Calculated properties

* α-AlF3(01-12) with a single AlF3 ad-unit, reaction Al* + F* + CH3SH(g) → Al(SCH3)* + HF(g) at the added Al atom (originally bonded to 5 F), 1.92 nm² surface cell: HSE06-D3(BJ)//r2SCAN+rVV10 (remark: not checked against measurements) reaction energy of the ligand's uptake 0.44 eV
* fluorinated α-Al2O3(0001), with 15.3 F per nm², reaction Al(CH3)* + F* + Al(CH3)3(g) → Al(CH3)2* + AlF(CH3)2(g) at a top Al atom (originally bonded to 3 O and 3 F), 1.37 nm² cell: r2SCAN+rVV10 (remark: not checked against measurements) reaction energy of the ligand's uptake 1.13 eV